Simulation summary

[HSE06 (relaxed in HSE06)] interstitial H in non-crystalline In-W oxide of metal ratio In:W = 14:1, 156-atom sample no. 2 (remark: a learned potential made the glass; the activation energy is too high, to judge by measurements on In-Ga-Zn oxides): Em (long-range, from the deepest site), q = +1 = 1.06 eV
[DFT-r2SCAN] interstitial H in amorphous In2O3 (in cells of 150 atoms), 150-atom sample no. 2 (remark: a learned potential made the glass; the activation energy is too high, to judge by measurements on In-Ga-Zn oxides): Em (long-range, from the deepest site), q = +1 = 1.45 eV
[HSE06 (relaxed in HSE06)] interstitial H in non-crystalline In-Hf oxide of metal ratio In:Hf = 5:1, mean over samples (remark: a learned potential made the glass; the activation energy is too high, to judge by measurements on In-Ga-Zn oxides): Em (long-range, from the deepest site), q = +1 = 1.35 eV
[DFT-r2SCAN] interstitial H in non-crystalline Ga-Zn oxide of metal ratio Ga:Zn = 1:1, 162-atom sample no. 4 (remark: a learned potential made the glass; the activation energy is too high, to judge by measurements): Em (long-range, from the deepest site), q = +1 = 1.11 eV